PtRh3 (space group I4/mmm) by r²SCAN → DOS within ~0.2 eV of EF 1.430 states/eV per atom, Fermi velocity averaged over the Fermi surface 4.386 10⁵ m/s, orientationally averaged unscreened plasma frequency 8.911 eV, unscreened plasma energy in the basal plane 9.077 eV, ħω_p,c 8.568 eV, mean ρ0 × λ over crystal directions 3.664 10⁻¹⁶ Ω m²
TiPtNi2 (space group P4/mmm) by LAK → cell volume per atom 13.2 Å³ per atom
CdLiRbF6 (space group P312) by WC (remark: doubtful: a missing or small moment may come from starting with too little spin, or none) → frequency of the lowest Γ-point optical mode (negative values denote imaginary frequencies) 49.02 cm-1
Rh2Nb (space group Cmmm) by HSE → ΔHf -0.69 eV/atom
InKCs2I4 (space group P2/m) by r²SCAN → frequency of the lowest Γ-point optical mode (negative values denote imaginary frequencies) 18.21 cm-1, average ε∞ 3.241, static refractive index n(0) averaged over directions 1.800
Cd2TeO (space group P-4m2) by r²SCAN → cell volume per atom 23.8 Å³ per atom
Al4Cu2NiRu (space group Pmmm) by SevenNet-l3i5 (machine-learned potential) → incompressibility 133 GPa
thortveitite (Sc2Si2O7), ε_biax = +2.4% in the (001) plane by DFT-LDA → computed direct band gap 4.427 eV